Simulation summary

1. ordered GeSe₀.₂₅S₀.₇₅ (P1̄), Sc substituting for Ge (ScGe), ordered compound, not a random alloy, Wyckoff site 2i, 3 × S at d_avg = 2.44 Å: DD-RSH-CAM Sc–S nearest-neighbour bond length for charge +1 2.50 Å, Sc off-site displacement, q = +1 0.38 Å, Sc–S nearest-neighbour bond length for charge 0 2.52 Å, Sc off-site displacement, q = 0 0.47 Å